{"compound": "tetragonal Mg4RhNi(110) slab", "space_group": "No. 123", "system": "4.4 Å film", "method": "hybrid DFT (HSE06)", "computed energy band gap [eV]": 0.0}
{"compound": "cubic Na2LiCoH6(110) slab", "space_group": "No. 225", "system": "7.4 Å film", "method": "SOGGA", "E_vac − E_VBM [eV]": 4.3}
{"compound": "tetragonal TaRh2Ga(110) slab", "space_group": "No. 123", "system": "4.1 Å film", "method": "HISS+SOC", "N(E) within ~0.2 eV of E_F [states/eV per atom]": 0.548}
{"compound": "tetragonal Ti2TaNbC4", "space_group": "No. 139", "system": "P_C (next to 2 Nb, 2 Ta and 2 Ti), 1 in 16", "method": "PET-OMat-S (machine-learned potential)", "substitution energy [eV]": 1.7}
{"compound": "hexagonal Zr5Ge3O", "space_group": "No. 193", "method": "DFT (r2SCAN)", "a-axis lattice constant [Å]": 8.002, "c lattice constant [Å]": 5.622}
{"compound": "triclinic HgPF6Br", "space_group": "No. 1", "system": "2D sheet, 2 layers", "method": "GLLB-SC", "computed minimum direct energy gap [eV]": 1.485}
{"compound": "monoclinic In2Ga3Al3P8", "space_group": "No. 6", "system": "Si_Al (site 2 of 3), 1 in 6", "method": "hybrid DFT (HSE06)", "remark": "doubtful: a missing or small moment may come from starting with too little spin, or none", "computed largest gap near E_F [eV]": 1.409, "total spin magnetic moment of the cell [μ_B]": 0.000, "highest spin magnetic moment among all atomic sites [μ_B]": 0.000}
{"compound": "monoclinic Tl2ZrSe3(010) slab", "space_group": "No. 11", "system": "8.0 Å film", "method": "r2SCAN+rVV10", "CBM depth below vacuum [eV]": 3.5}
{"compound": "rhombohedral Ru5Rh", "space_group": "No. 155", "method": "DFT (r2SCAN)", "N(E) within ~0.4 eV of E_F [states/eV per atom]": 0.844}
{"compound": "Ta2NbWIr", "space_group": "Fmm2", "method": "rMS-RPBEl", "remark": "doubtful: it includes the strain energy of another functional's geometry", "energy relative to the composition-weighted average of Ta2W2Ir and Ta2Nb2Ir in their I4/mmm forms [meV/atom]": -27.30}
{"compound": "monoclinic CaGe2O5", "system": "Zn_Ca, 1 in 4", "method": "hybrid DFT (HSE06)", "computed largest gap near E_F [eV]": 4.358, "computed gap between the highest occupied and lowest unoccupied levels [eV]": 4.358}
{"compound": "Sr2SnO4", "space_group": "P42/ncm", "system": "Bi substituting for Sn, 1 in 4", "method": "DFT-PBEsol", "remark": "doubtful", "total spin magnetic moment of the cell [μ_B]": 0.373, "highest spin magnetic moment among all atomic sites [μ_B]": 0.067}
{"compound": "monoclinic Pd4Cu3In2", "space_group": "No. 12", "method": "DFT (LDA)", "N(E) within ~0.2 eV of E_F [states/eV per atom]": 0.370}
{"compound": "Pd12In3Sn", "space_group": "P4/mmm", "system": "Pb substituting for In (site 1 of 2), 1 in 6", "method": "AM05", "N(E) within ~0.4 eV of E_F [states/eV per atom]": 0.713}
{"compound": "tetragonal KBa3Nb4O12", "space_group": "No. 123", "system": "N_O (site 3 of 3), 1 in 24", "method": "DFT (r2SCAN)", "remark": "doubtful", "substitution energy [eV]": 2.9}
{"compound": "orthorhombic Pd5Zn2Si", "space_group": "No. 55", "method": "DFT (r2SCAN)", "a-axis lattice constant [Å]": 5.415, "b lattice parameter [Å]": 10.32, "c lattice constant [Å]": 4.031}
{"compound": "PbAl2TiO6", "space_group": "C2/c", "system": "(001) surface, 8.3 Å film", "method": "vdW-DF-C09", "remark": "doubtful: it includes the strain energy of another functional's geometry", "surface energy σ [J/m2]": 1.3}
{"compound": "hexagonal Ru5Ir(10-10) slab", "space_group": "No. 189", "system": "12.1 Å film", "method": "hybrid DFT (HSE06)", "electron work function [eV]": 4.4}
{"compound": "orthorhombic Ta3Cr2Mn", "space_group": "No. 65", "method": "revTPSS", "computed energy band gap [eV]": 0.0}
{"compound": "tetragonal MgCuP", "space_group": "No. 129", "method": "hybrid DFT (HSE06)", "remark": "doubtful: it includes the strain energy of another functional's geometry", "formation energy from the elements [eV atom⁻¹]": -0.5}
{"compound": "tetragonal PtIn5", "space_group": "No. 140", "method": "r2SCAN+SOC", "N(E) within ~0.4 eV of E_F [states/eV per atom]": 0.251}
{"compound": "hexagonal Sb2Si3S9", "space_group": "No. 176", "method": "DFT-PBEsol", "electron effective mass [m₀]": 0.70}
{"compound": "BaMgS2O8", "space_group": "R-3", "system": "neutral S vacancy, 48-atom cell", "method": "DFT (r2SCAN)", "total spin magnetic moment of the cell [μ_B]": 6, "highest spin magnetic moment among all atomic sites [μ_B]": 1.439}
{"compound": "MgPd3In3", "space_group": "R-3m", "system": "Ga substituting for In, 1 in 12", "method": "PET-OMat-S (machine-learned potential)", "substitution energy [eV]": 0.0}
{"compound": "rhombohedral In8GaSn6", "space_group": "No. 148", "system": "Cd_In (13-fold site), 1 in 16", "method": "PET-OMAD-S (machine-learned potential)", "substitution energy [eV]": 0.0}
{"compound": "Zr3Pd3GeSi2", "space_group": "Imm2", "method": "SevenNet-l3i5 (machine-learned potential)", "formation energy from the elements [eV atom⁻¹]": -0.8}
{"compound": "trigonal TiPd7Cu4", "space_group": "No. 164", "method": "DFT-PBEsol", "formation energy from the elements [eV atom⁻¹]": -0.2}
{"compound": "TiRu5Al4", "space_group": "P4/mmm", "system": "(110) surface, 8.5 Å film", "method": "HISS", "computed energy band gap [eV]": 0.0}
{"compound": "orthorhombic sodium nickelate(010) slab", "space_group": "No. 59", "system": "9.0 Å film", "method": "DFT-PBEsol", "E_vac − E_VBM [eV]": 4.0}
{"compound": "tetragonal MgZrSb(100) slab", "space_group": "No. 129", "system": "10.8 Å film", "method": "SevenNet-0 (machine-learned potential)", "surface energy σ [J/m2]": 0.8}
{"compound": "orthorhombic Ga5AlN6", "space_group": "No. 25", "method": "DFT (r2SCAN)", "a-axis lattice constant [Å]": 3.165, "b lattice parameter [Å]": 9.502, "c lattice constant [Å]": 4.475}
{"compound": "orthorhombic Ba2Au4AgZn3", "space_group": "No. 21", "system": "Sr_Ba, 1 in 6", "method": "SG4", "remark": "doubtful: it includes the strain energy of another functional's geometry", "substitution energy [eV]": 0.0}